Simulation summary

* TbFCl₂ (#15): SevenNet-0 (machine-learned potential) lowest zone-center optical phonon frequency (negative if imaginary) 73.85 cm^-1
* MgCd2ZnSO3 (Pm), -0.8% uniaxial strain along [010]: hybrid DFT (HSE06) theoretical energy gap 1.64 eV